DFT results

formula	symmetry	system	method	remark	result	measured
anti-K2NiF4-type Ca₄Sb₂O	-	-	mTASK	-	calculated direct gap E_g,dir 2.378 eV	-
tetragonal Ba₄PBiO	I4mm, no. 107	-	RS-DDH	-	calculated direct gap E_g,dir 1.183 eV	-
rhombohedral NaNCO	R3m, no. 160	at 10 GPa	GW (G₀W₀@PBE)	-	calculated direct gap E_g,dir 8.109 eV	-
tetragonal Li₂InBS₄	I-4, no. 82	-	DD-RSH-CAM	-	calculated direct gap E_g,dir 4.812 eV	-
tetragonal AgInTe₂	I-42d, no. 122	at 2 GPa	HISS	-	calculated direct gap E_g,dir 1.490 eV	AgInTe2 (I-42d) at ambient pressure: smallest direct gap 1.12 eV (300 K, absorption)
orthorhombic Sr₃AsBi	Pmmn, no. 59	-	GGA-PBEsol	-	calculated direct gap E_g,dir 0.755 eV	-
tetragonal Pb₆CdSe₇	I4/mmm, no. 139	+1% biaxial strain in the (110) plane, other dimensions held	ωB97X	doubtful: the k-mesh, or the interpolation on it, may be too coarse	calculated direct gap E_g,dir 7.767 eV	-
monoclinic WMo₂S₂Se₄	Cm, no. 8	-1.2% uniaxial strain along [010]	HSE06+D3(BJ)	-	calculated direct gap E_g,dir 1.910 eV	-
rhombohedral Al₇P₃As₃Sb	R3m, no. 160	-	HISS+SOC	-	calculated direct gap E_g,dir 1.566 eV	-
BAl3P2As2	Pmm2	-	HSE	-	calculated direct gap E_g,dir 1.530 eV	-
rhombohedral MgZnSeTe	R3m, no. 160	-	PBEsol+D3(BJ)	-	calculated direct gap E_g,dir 1.690 eV	-
In3GaSe2S2	R3m	+3% uniaxial strain along [11-20]	rev-vdW-DF2	-	calculated direct gap E_g,dir 0.389 eV	-
tetragonal Zn₂SeTe	I-42d, no. 122	-	DD-RSH-CAM	-	calculated direct gap E_g,dir 2.458 eV	ZnSe0.5Te0.5 (alloy, F-43m): band gap 2.12 eV
monoclinic ZnC₄H₄O₄	C2, no. 5	-	HSE12	-	calculated direct gap E_g,dir 7.662 eV	-
SnSi3	P-3m1	at 3 GPa	HSE	-	calculated direct gap E_g,dir 0.712 eV	-
tetragonal NaLiAg₂HfS₄	P-42m, no. 111	-	HSE	-	calculated direct gap E_g,dir 3.679 eV	-
orthorhombic In₂Al₂AsSb₃	Pmm2, no. 25	on the lattice of In2Ga2AsSb3	evGW0@r2SCAN	-	calculated direct gap E_g,dir 1.142 eV	-
tetragonal Al₈NP₇	P-4m2, no. 115	-	TPSSh	-	calculated direct gap E_g,dir 1.593 eV	-
rhombohedral La₂AlInO₆	R-3, no. 148	-	MS-PBEl	-	calculated direct gap E_g,dir 4.827 eV	-
orthorhombic Sr₂PtO₄	Cmmm, no. 65	-	evGW0@r2SCAN	-	calculated direct gap E_g,dir 3.606 eV	-
rhombohedral Rb₄AgH₅	R-3m, no. 166	on the lattice of Rb4KH5	BLYP	-	calculated direct gap E_g,dir 1.362 eV	-
rhombohedral MgSe	R3m, no. 160	-1.6% uniaxial strain along [1-100]	HSE12	-	calculated direct gap E_g,dir 3.969 eV	unstrained MgSe (zinc blende, F-43m): band gap 4.05 eV (300 K)
tetragonal AgGaSiSe₄	I-4, no. 82	-	HSE	-	calculated direct gap E_g,dir 2.853 eV; harmonic average of the effective mass of holes over crystal directions 0.831 m0	-
rhombohedral Mg₂SSe	R-3m, no. 166	-	HSE	-	calculated direct gap E_g,dir 3.740 eV	-